Computed values

We ran LDA on the neutral H interstitial (H(i)) in Al3BN2P2 [P3m1] (supercell size: 32 atoms, reference: pure elements) (remark: doubtful: it includes the strain energy of another functional's geometry) and found that its formation energy is 0.28 eV. We ran r2SCAN on a neutral Zn vacancy defect (Va(Zn)) in V4ZnC2S [P-6m2] (supercell size: 32 atoms, reference: pure elements) and found that its formation energy is 2.19 eV. When a neutral In vacancy defect (v(In)) (next to 6 In, 7 La and 1 Y) in La5YIn6 [C2/m] (supercell size: 24 atoms, reference: pure elements) is calculated with HSE06 (remark: doubtful: it includes the strain energy of another functional's geometry), the formation energy is 1.58 eV. We ran r2SCAN on a neutral In vacancy defect (v(In)) (site 2 of 6) in In8P7As [Amm2] (supercell size: 32 atoms, reference: pure elements) and found that its formation energy is 4.74 eV. We ran r2SCAN+D3(BJ)-ATM on a neutral P vacancy defect (v(P)) (site 6 of 6) in In2AlP3 [Pm] (supercell size: 24 atoms, reference: pure elements) and found that its formation energy is 3.55 eV. When a neutral Mn vacancy in RbMnP [P4/nmm] (24-atom cell, from the pure elements) is calculated with PET-OMat-S (machine-learned potential), the formation energy is 1.21 eV. We ran r2SCAN+SOC on a neutral P vacancy defect (v(P)) in Sc2Rh5P2 [P4/mmm] (supercell size: 36 atoms, reference: pure elements) (remark: doubtful: it includes the strain energy of another functional's geometry) and found that its formation energy is 3.47 eV. We ran PBEsol on a neutral Al vacancy defect (v(Al)) (site 6 of 6) in Al6N3P2As [Pm] (supercell size: 24 atoms, reference: pure elements) and found that its formation energy is 2.54 eV. When a neutral Zr-on-Ti antisite defect (Zr(Ti)) in Ba2ZrTiO6 [Fm-3m] (supercell size: 40 atoms, reference: pure elements) is calculated with r2SCAN+D3(BJ)-ATM, the formation energy is -0.52 eV. When a neutral La vacancy defect (v(La)) (site 3 of 5) in La14YAl [P4/mmm] (supercell size: 32 atoms, reference: pure elements) is calculated with r2SCAN+rVV10+SOC, the formation energy is 1.51 eV. We ran PBEsol on the neutral Ga self-interstitial (Ga(i)) in Sr2Ag3GaAl4 [P-4m2] (supercell size: 30 atoms, reference: pure elements) (remark: doubtful: a label or description may not fit the structure that was computed) and found that its formation energy is 1.01 eV. When a neutral Ni vacancy defect (v(Ni)) (site 3 of 3) in Y2Ni4ZnAs3 [P-4m2] (supercell size: 30 atoms, reference: pure elements) is calculated with PBEsol, the formation energy is 0.61 eV.